Simulation summary

At the r²SCAN+rVV10//rev-vdW-DF2 level, CH3NCH* → CH2NCH* + H* on Si-terminated IrSi(011) (b < a < c) with 7.6 Si nm⁻² preadsorbed (simulation cell of 1.57 nm² in the surface plane) (remark: not checked against measurements) shows a reaction energy at infinite separation of the adsorbed species of 0.33 eV.